We ran r2SCAN meta-GGA on a freestanding nanowire (growth direction [21̄1̄0], diameter 0.84 nm) of hexagonal niobium disilicide (P6₂22) (wire stoichiometry Nb₆Si₁₂, 18 atoms in the 1D unit cell, temperature 300 K, axial current flow) (remark: not checked against measurements; partly reconstructed from the ideal cut) and found that its ballistic conductance is 3.60 G₀, its ballistic conductance per cross-sectional area is 0.508 ×10¹⁵ S/m², its ratio to the bulk's ballistic conductance per area is 1.42 and its ratio to the bulk's conductivity (at the same constant relaxation time) is 1.61.
When a freestanding nanowire (growth direction [111], diameter 1.56 nm) of cubic ruthenium aluminide (Pm3̄m) (wire stoichiometry Al₃₇Ru₃₇, 74 atoms in the 1D unit cell, temperature 300 K, axial current flow) is calculated with RPBE on rescaled r²SCAN geometries (remark: not checked against measurements; functionals differ widely on its moments; the k-mesh may miscount a channel), the ballistic conductance is 12.4 G₀, the ballistic conductance per cross-sectional area is 0.493 ×10¹⁵ S/m², the ratio to the bulk's ballistic conductance per area is 0.365, the ratio to the bulk's conductivity (at the same constant relaxation time) is 0.129 and the share of the ballistic conductance in the majority spin channel is 47 %.
We ran PBEsol on rescaled r²SCAN geometries on a freestanding nanowire (growth direction [100], diameter 1.03 nm) of cubic aluminum (Fm3̄m) (21 atoms per unit cell, T = 300 K, transport along the wire axis) (remark: not checked against measurements) and found that its ballistic conductance (Fermi level shifted by -0.2 eV) is 17.7 G₀, its ballistic conductance (Fermi level shifted by -0.1 eV) is 16.8 G₀, its ballistic conductance (Fermi level shifted by +0.1 eV) is 14.9 G₀ and its ballistic conductance (Fermi level shifted by +0.2 eV) is 14.8 G₀.
When a freestanding nanowire (growth direction [001], diameter 1.28 nm) of tetragonal tungsten disilicide (I4/mmm) (wire stoichiometry W₂₅Si₅₀, 75 atoms in the 1D unit cell, temperature 300 K, axial current flow) is calculated with RPBE on rescaled r²SCAN geometries (remark: not checked against measurements), the ballistic conductance (Fermi level shifted by -0.2 eV) is 10.9 G₀, the ballistic conductance (Fermi level shifted by -0.1 eV) is 11.8 G₀, the ballistic conductance (Fermi level shifted by +0.1 eV) is 8.50 G₀ and the ballistic conductance (Fermi level shifted by +0.2 eV) is 7.20 G₀.
When a freestanding nanowire (growth direction [111], diameter 0.58 nm) of cubic platinum (Fm3̄m) (12 atoms per unit cell, T = 300 K, transport along the wire axis) is calculated with RPBE on rescaled PBEsol geometries (remark: not checked against measurements; its moments gain little, and may vanish with more k-points), the ballistic conductance is 4.85 G₀, the ballistic conductance per cross-sectional area is 1.36 ×10¹⁵ S/m², the ratio to the bulk's ballistic conductance per area is 0.684, the ratio to the bulk's conductivity (at the same constant relaxation time) is 0.392 and the share of the ballistic conductance in the majority spin channel is 40 %.
When a freestanding nanowire (growth direction [111], diameter 0.44 nm) of cubic iridium (Fm3̄m) (7 atoms per unit cell, T = 300 K, transport along the wire axis) is calculated with PBEsol on rescaled r²SCAN geometries (remark: not checked against measurements; gapped, so only thermal carriers conduct and the value is very unsure; another spin state competes), the ballistic conductance is 0.353 G₀, the ballistic conductance per cross-sectional area is 0.184 ×10¹⁵ S/m², the ratio to the bulk's ballistic conductance per area is 0.0956, the ratio to the bulk's conductivity (at the same constant relaxation time) is 0.0091 and the share of the ballistic conductance in the majority spin channel is 24 %.
We ran PBEsol + non-self-consistent spin-orbit coupling on rescaled r²SCAN geometries on a free-standing 0.58 nm diameter [010] nanowire of IrSi (Pnma) (6 atoms per repeat, as Ir3Si3, 300 K, current along the wire) (remark: not checked against measurements; its moments gain little, and may vanish with more k-points; run without spin, though it may be magnetic) and found that its ballistic conductance (Fermi level shifted by -0.2 eV) is 2.16 G₀, its ballistic conductance (Fermi level shifted by -0.1 eV) is 2.07 G₀, its ballistic conductance (Fermi level shifted by +0.1 eV) is 2.88 G₀ and its ballistic conductance (Fermi level shifted by +0.2 eV) is 3.04 G₀.
When a freestanding nanowire (growth direction [110], diameter 0.44 nm) of cubic tantalum (Im3̄m) (4 atoms per unit cell, T = 300 K, transport along the wire axis) is calculated with PBEsol + non-self-consistent spin-orbit coupling on rescaled r²SCAN geometries (remark: not checked against measurements; run without spin, though it may be magnetic), the ballistic conductance (Fermi level shifted by -0.2 eV) is 3.94 G₀, the ballistic conductance (Fermi level shifted by -0.1 eV) is 3.99 G₀, the ballistic conductance (Fermi level shifted by +0.1 eV) is 3.87 G₀ and the ballistic conductance (Fermi level shifted by +0.2 eV) is 3.46 G₀.
When a freestanding nanowire (growth direction [010], diameter 0.44 nm) of orthorhombic titanium disilicide (Fddd) (a < b < c setting, 9 atoms per wire unit cell, composition Ti₃Si₆, T = 300 K, transport along the wire axis) is calculated with RPBE on rescaled r²SCAN geometries (remark: not checked against measurements; partly reconstructed from the ideal cut; gapped, so only thermal carriers conduct and the value is very unsure), the ballistic conductance is 0.0005 G₀, the ballistic conductance per cross-sectional area is 0.0003 ×10¹⁵ S/m², the ratio to the bulk's ballistic conductance per area is 0.0004 and the ratio to the bulk's conductivity (at the same constant relaxation time) is 0.0001.
We ran PBEsol on rescaled r²SCAN geometries on a freestanding nanowire (growth direction [100], diameter 1.3 nm) of cubic scandium trialuminide (Pm3̄m) (wire stoichiometry Al₂₄Sc₈, 32 atoms in the 1D unit cell, temperature 300 K, axial current flow) (remark: not checked against measurements) and found that its ballistic conductance (Fermi level shifted by -0.2 eV) is 8.26 G₀, its ballistic conductance (Fermi level shifted by -0.1 eV) is 7.95 G₀, its ballistic conductance (Fermi level shifted by +0.1 eV) is 6.93 G₀ and its ballistic conductance (Fermi level shifted by +0.2 eV) is 7.10 G₀.
When a free-standing 1.35 nm diameter [110] nanowire of CuAl2 (I4/mcm) (84 atoms per repeat, as Al56Cu28, 300 K, current along the wire) is calculated with RPBE on rescaled r²SCAN geometries (remark: not checked against measurements; the k-mesh may miscount a channel), the ballistic conductance (Fermi level shifted by -0.2 eV) is 7.57 G₀, the ballistic conductance (Fermi level shifted by -0.1 eV) is 7.54 G₀, the ballistic conductance (Fermi level shifted by +0.1 eV) is 9.01 G₀ and the ballistic conductance (Fermi level shifted by +0.2 eV) is 7.63 G₀.
When a freestanding nanowire (growth direction [111], diameter 1.64 nm) of cubic molybdenum (Im3̄m) (37 atoms per unit cell, T = 300 K, transport along the wire axis) is calculated with RPBE on rescaled r²SCAN geometries (remark: not checked against measurements; the k-mesh may miscount a channel), the ballistic conductance (Fermi level shifted by -0.2 eV) is 33.0 G₀, the ballistic conductance (Fermi level shifted by -0.1 eV) is 35.6 G₀, the ballistic conductance (Fermi level shifted by +0.1 eV) is 36.6 G₀ and the ballistic conductance (Fermi level shifted by +0.2 eV) is 41.5 G₀.
When a freestanding nanowire (growth direction [21̄1̄0], diameter 0.81 nm) of hexagonal osmium (P6₃/mmc) (10 atoms per unit cell, T = 300 K, transport along the wire axis) is calculated with PBEsol + non-self-consistent spin-orbit coupling on rescaled r²SCAN geometries (remark: not checked against measurements; functionals differ widely on its moments; its moments gain little, and may vanish with more k-points), the ballistic conductance (Fermi level shifted by -0.2 eV) is 8.61 G₀, the ballistic conductance (Fermi level shifted by -0.1 eV) is 9.13 G₀, the ballistic conductance (Fermi level shifted by +0.1 eV) is 8.76 G₀ and the ballistic conductance (Fermi level shifted by +0.2 eV) is 8.88 G₀.
We ran PBEsol on rescaled r²SCAN geometries on a freestanding nanowire (growth direction [100], diameter 0.74 nm) of orthorhombic platinum silicide (Pnma) (wire stoichiometry Pt₈Si₈, 16 atoms in the 1D unit cell, temperature 300 K, axial current flow) (remark: not checked against measurements; partly reconstructed from the ideal cut) and found that its ballistic conductance (Fermi level shifted by -0.2 eV) is 2.37 G₀, its ballistic conductance (Fermi level shifted by -0.1 eV) is 1.70 G₀, its ballistic conductance (Fermi level shifted by +0.1 eV) is 2.18 G₀ and its ballistic conductance (Fermi level shifted by +0.2 eV) is 2.24 G₀.
We ran PBEsol + non-self-consistent spin-orbit coupling on rescaled r²SCAN geometries on a freestanding nanowire (growth direction [110], diameter 0.58 nm) of tetragonal molybdenum disilicide (I4/mmm) (wire stoichiometry Mo₃Si₆, 9 atoms in the 1D unit cell, temperature 300 K, axial current flow) (remark: not checked against measurements; partly reconstructed from the ideal cut) and found that its ballistic conductance (Fermi level shifted by -0.2 eV) is 2.05 G₀, its ballistic conductance (Fermi level shifted by -0.1 eV) is 0.942 G₀, its ballistic conductance (Fermi level shifted by +0.1 eV) is 0.884 G₀ and its ballistic conductance (Fermi level shifted by +0.2 eV) is 1.83 G₀.
We ran RPBE on rescaled r²SCAN geometries on a freestanding nanowire (growth direction [111], diameter 1.31 nm) of cubic gold (Fm3̄m) (55 atoms per unit cell, T = 300 K, transport along the wire axis) (remark: not checked against measurements) and found that its ballistic conductance is 12.8 G₀, its ballistic conductance per cross-sectional area is 0.707 ×10¹⁵ S/m², its ratio to the bulk's ballistic conductance per area is 0.864 and its ratio to the bulk's conductivity (at the same constant relaxation time) is 0.509.
When a freestanding nanowire (growth direction [110], diameter 0.76 nm) of cubic copper (Fm3̄m) (10 atoms per unit cell, T = 300 K, transport along the wire axis) is calculated with r2SCAN meta-GGA (remark: not checked against measurements), the ballistic conductance (Fermi level shifted by -0.2 eV) is 7.96 G₀, the ballistic conductance (Fermi level shifted by -0.1 eV) is 8.00 G₀, the ballistic conductance (Fermi level shifted by +0.1 eV) is 7.99 G₀ and the ballistic conductance (Fermi level shifted by +0.2 eV) is 7.85 G₀.
When a freestanding nanowire (growth direction [110], diameter 0.98 nm) of cubic IrAl (Pm3̄m) (wire stoichiometry Al₁₂Ir₁₂, 24 atoms in the 1D unit cell, temperature 300 K, axial current flow) is calculated with PBEsol on rescaled r²SCAN geometries (remark: not checked against measurements), the ballistic conductance (Fermi level shifted by -0.2 eV) is 7.32 G₀, the ballistic conductance (Fermi level shifted by -0.1 eV) is 6.24 G₀, the ballistic conductance (Fermi level shifted by +0.1 eV) is 9.05 G₀ and the ballistic conductance (Fermi level shifted by +0.2 eV) is 7.24 G₀.
When a free-standing 0.43 nm diameter [010] nanowire of NiSi (Pnma) (4 atoms per repeat, as Ni2Si2, 300 K, current along the wire) is calculated with PBEsol on rescaled r²SCAN geometries (remark: not checked against measurements), the ballistic conductance (Fermi level shifted by -0.2 eV) is 1.80 G₀, the ballistic conductance (Fermi level shifted by -0.1 eV) is 0.316 G₀, the ballistic conductance (Fermi level shifted by +0.1 eV) is 0.347 G₀ and the ballistic conductance (Fermi level shifted by +0.2 eV) is 2.04 G₀.
We ran r2SCAN meta-GGA on a freestanding nanowire (growth direction [100], diameter 1.21 nm) of cubic nickel disilicide (Fm3̄m) (wire stoichiometry Ni₁₆Si₃₂, 48 atoms in the 1D unit cell, temperature 300 K, axial current flow) (remark: not checked against measurements; very sensitive to the Fermi level) and found that its ballistic conductance is 5.72 G₀, its ballistic conductance per cross-sectional area is 0.382 ×10¹⁵ S/m², its ratio to the bulk's ballistic conductance per area is 0.732 and its ratio to the bulk's conductivity (at the same constant relaxation time) is 0.493.
When a freestanding nanowire (growth direction [110], diameter 0.55 nm) of cubic silver (Fm3̄m) (4 atoms per unit cell, T = 300 K, transport along the wire axis) is calculated with PBEsol + non-self-consistent spin-orbit coupling on rescaled r²SCAN geometries (remark: not checked against measurements), the ballistic conductance is 3.00 G₀, the ballistic conductance per cross-sectional area is 1.00 ×10¹⁵ S/m², the ratio to the bulk's ballistic conductance per area is 1.08 and the ratio to the bulk's conductivity (at the same constant relaxation time) is 1.06.
When a freestanding nanowire (growth direction [110], diameter 0.46 nm) of cubic cobalt aluminide (Pm3̄m) (wire stoichiometry Al₃Co₃, 6 atoms in the 1D unit cell, temperature 300 K, axial current flow) is calculated with RPBE on rescaled PBEsol geometries (remark: not checked against measurements; partly reconstructed from the ideal cut), the ballistic conductance (Fermi level shifted by -0.2 eV) is 2.07 G₀, the ballistic conductance (Fermi level shifted by -0.1 eV) is 2.00 G₀, the ballistic conductance (Fermi level shifted by +0.1 eV) is 2.28 G₀ and the ballistic conductance (Fermi level shifted by +0.2 eV) is 1.90 G₀.
We ran r2SCAN meta-GGA on a freestanding nanowire (growth direction [111], diameter 0.44 nm) of cubic zirconium nitride (Fm3̄m) (wire stoichiometry Zr₅N₅, 10 atoms in the 1D unit cell, temperature 300 K, axial current flow) (remark: not checked against measurements; magnetic here, unlike the bulk, perhaps spuriously) and found that its ballistic conductance (Fermi level shifted by -0.2 eV) is 0.0050 G₀, its ballistic conductance (Fermi level shifted by -0.1 eV) is 0.0001 G₀, its ballistic conductance (Fermi level shifted by +0.1 eV) is 0.0001 G₀ and its ballistic conductance (Fermi level shifted by +0.2 eV) is 0.0063 G₀.
We ran PBEsol + non-self-consistent spin-orbit coupling on rescaled r²SCAN geometries on a free-standing 0.95 nm diameter [100] nanowire of RhAl (Pm-3m) (16 atoms per repeat, as Al8Rh8, 300 K, current along the wire) (remark: not checked against measurements) and found that its ballistic conductance (Fermi level shifted by -0.2 eV) is 8.84 G₀, its ballistic conductance (Fermi level shifted by -0.1 eV) is 8.27 G₀, its ballistic conductance (Fermi level shifted by +0.1 eV) is 6.41 G₀ and its ballistic conductance (Fermi level shifted by +0.2 eV) is 5.26 G₀.